First-principles data

- sapphire (alumina), technetium-on-aluminum substitution, minimum-energy configuration at every charge state: HSE06 (remark: not checked against measurements) relaxation volume at charge +1, Fermi level at the top of the valence band 6.9 Å3, charge-state +1 relaxation volume, Fermi level pinned to the conduction band edge 15.2 Å3